Simulation summary

| crystal | case | theory | Co-N bond length of the adsorbed species [Å] | r_max(Co–Cl), adsorbate-internal bonds [Å] |
|---|---|---|---|---|
| Co(tmeda)Cl2 adsorbed on Co/Si-terminated CoSi(100) precovered with 10.2 H per nm² | 1.56 nm² cell, tmeda: tetramethylethylenediamine | rev-vdW-DF2 | 2.27 | 2.42 |